First-principles data

[r2SCAN+rVV10] Tl4Sn5S12 (space group P-1): avg. Bader charge (Tl) = 0.65 e, avg. Bader charge (Sn) = 1.64 e, avg. Bader charge (S) = -0.90 e
[r2SCAN+rVV10] cubic Cs2SrMgI6 (space group Fm-3m, cubic): avg. Bader charge (Cs) = 0.87 e, avg. Bader charge (Sr) = 1.52 e, avg. Bader charge (Mg) = 1.69 e, avg. Bader charge (I) = -0.82 e
[DFT-r2SCAN] orthorhombic Ni3Pd2In8 (space group Cmmm, orthorhombic): avg. Bader charge (Ni) = -0.46 e, avg. Bader charge (Pd) = -0.86 e, avg. Bader charge (In) = 0.39 e
[r2SCAN+rVV10] trigonal BaLaPt (space group P-3m1, trigonal): avg. Bader charge (Ba) = 0.89 e, avg. Bader charge (La) = 1.25 e, avg. Bader charge (Pt) = -2.14 e
[DFT-r2SCAN] hexagonal YPbH (space group P-6m2, hexagonal): avg. Bader charge (Y) = 1.68 e, avg. Bader charge (Pb) = -0.93 e, avg. Bader charge (H) = -0.75 e
[DFT-r2SCAN] hexagonal FeZn15 (space group P-6m2, hexagonal): avg. Bader charge (Fe) = 0.11 e, avg. Bader charge (Zn) = -0.01 e
[DFT-r2SCAN] hexagonal Ti4C2BiSb (space group P-6m2, hexagonal): avg. Bader charge (Ti) = 1.50 e, avg. Bader charge (C) = -2.13 e, avg. Bader charge (Bi) = -0.79 e, avg. Bader charge (Sb) = -0.93 e
[r2SCAN+rVV10] monoclinic Sc3Bi2Se (space group C2/m, monoclinic): avg. Bader charge (Sc) = 1.56 e, avg. Bader charge (Bi) = -1.57 e, avg. Bader charge (Se) = -1.54 e
[r2SCAN+rVV10] triclinic C14H13N3O7Zn (space group P-1, triclinic): avg. Bader charge (N) = -0.60 e, avg. Bader charge (H) = 0.22 e, avg. Bader charge (Zn) = 1.38 e, avg. Bader charge (C) = 0.31 e, avg. Bader charge (O) = -0.96 e
[DFT-r2SCAN] cubic LiRuGa2 (space group Fm-3m, cubic): avg. Bader charge (Li) = 0.85 e, avg. Bader charge (Ru) = -1.11 e, avg. Bader charge (Ga) = 0.13 e
[DFT-r2SCAN] hexagonal Mg3Zn4 (space group P63/m, hexagonal): avg. Bader charge (Mg) = 1.49 e, avg. Bader charge (Zn) = -1.12 e
[DFT-r2SCAN] Zn6GaAl12 (space group R-3): avg. Bader charge (Zn) = -0.47 e, avg. Bader charge (Ga) = -0.84 e, avg. Bader charge (Al) = 0.30 e
[DFT-r2SCAN] tetragonal Th2Hg (space group I4/mcm, tetragonal): avg. Bader charge (Th) = 0.66 e, avg. Bader charge (Hg) = -1.32 e
[DFT-r2SCAN] orthorhombic Ca5Ni (space group Pnma, orthorhombic): avg. Bader charge (Ca) = 0.80 e, avg. Bader charge (Ni) = -3.54 e
[DFT-r2SCAN] tetragonal SrCa14Mg (space group P4/mmm, tetragonal): avg. Bader charge (Sr) = 0.66 e, avg. Bader charge (Ca) = 0.09 e, avg. Bader charge (Mg) = -1.88 e
[r2SCAN+rVV10] La4BiTe2Se (space group P2/m): avg. Bader charge (La) = 1.52 e, avg. Bader charge (Bi) = -1.64 e, avg. Bader charge (Te) = -1.44 e, avg. Bader charge (Se) = -1.56 e
[DFT-r2SCAN] trigonal FrRbSeO3 (space group P-3m1, trigonal): avg. Bader charge (Fr) = 0.87 e, avg. Bader charge (Rb) = 0.88 e, avg. Bader charge (Se) = 1.92 e, avg. Bader charge (O) = -1.22 e
[DFT-r2SCAN] rhombohedral La3Pt8Ge (space group R3m, rhombohedral): avg. Bader charge (La) = 1.64 e, avg. Bader charge (Pt) = -0.64 e, avg. Bader charge (Ge) = 0.21 e
[r2SCAN+U] monoclinic Ca2MnTa2O8 (space group C2/c, monoclinic): avg. Bader charge (Ca) = 1.58 e, avg. Bader charge (Mn) = 1.59 e, avg. Bader charge (Ta) = 2.95 e, avg. Bader charge (O) = -1.33 e
[r2SCAN+U] YAcPuO6 (space group P-31c): avg. Bader charge (Y) = 2.22 e, avg. Bader charge (Ac) = 2.39 e, avg. Bader charge (Pu) = 2.66 e, avg. Bader charge (O) = -1.21 e
[DFT-r2SCAN] orthorhombic Cu3Au5 (space group Cmmm, orthorhombic): avg. Bader charge (Cu) = 0.39 e, avg. Bader charge (Au) = -0.23 e
[DFT-r2SCAN] triclinic K2Au(HF2)F4 (space group P-1, triclinic): avg. Bader charge (K) = 0.91 e, avg. Bader charge (Au) = 1.54 e, avg. Bader charge (H) = 0.73 e, avg. Bader charge (F) = -0.68 e
[DFT-r2SCAN] monoclinic Ti3Pd2Cu2As4 (space group Pm, monoclinic): avg. Bader charge (Ti) = 1.44 e, avg. Bader charge (Pd) = -0.45 e, avg. Bader charge (Cu) = 0.04 e, avg. Bader charge (As) = -0.87 e
[DFT-r2SCAN] ScCo2IrB (space group P4/mmm): avg. Bader charge (Sc) = 1.66 e, avg. Bader charge (Co) = -0.08 e, avg. Bader charge (Ir) = -1.15 e, avg. Bader charge (B) = -0.34 e
[r2SCAN+rVV10] orthorhombic Ca4AlN (space group Cmcm, orthorhombic): avg. Bader charge (Ca) = 1.25 e, avg. Bader charge (Al) = -2.92 e, avg. Bader charge (N) = -2.10 e
[r2SCAN+rVV10] monoclinic Bi2AlSe4Br (space group C2/m, monoclinic): avg. Bader charge (Bi) = 1.19 e, avg. Bader charge (Al) = 2.20 e, avg. Bader charge (Se) = -0.98 e, avg. Bader charge (Br) = -0.64 e
[r2SCAN+rVV10] trigonal Cs3KAg2H6 (space group P-3m1, trigonal): avg. Bader charge (Cs) = 0.77 e, avg. Bader charge (K) = 0.79 e, avg. Bader charge (Ag) = -0.03 e, avg. Bader charge (H) = -0.51 e
[DFT-r2SCAN] orthorhombic YNiSi (space group Pnma, orthorhombic): avg. Bader charge (Y) = 1.66 e, avg. Bader charge (Ni) = -0.80 e, avg. Bader charge (Si) = -0.86 e
[DFT-r2SCAN] orthorhombic Hf2CuAl (space group Amm2, orthorhombic): avg. Bader charge (Hf) = 1.04 e, avg. Bader charge (Cu) = -1.72 e, avg. Bader charge (Al) = -0.37 e
[DFT-r2SCAN] orthorhombic La5IrGe2N (space group Cmc21, orthorhombic): avg. Bader charge (La) = 1.41 e, avg. Bader charge (Ir) = -1.98 e, avg. Bader charge (Ge) = -1.66 e, avg. Bader charge (N) = -1.75 e
[DFT-r2SCAN] Hf2Pd2Au (space group Cmcm): avg. Bader charge (Hf) = 1.78 e, avg. Bader charge (Pd) = -1.00 e, avg. Bader charge (Au) = -1.55 e
[DFT-r2SCAN] La11Rh4Ga9 (space group Cmmm): avg. Bader charge (La) = 1.24 e, avg. Bader charge (Rh) = -1.30 e, avg. Bader charge (Ga) = -0.94 e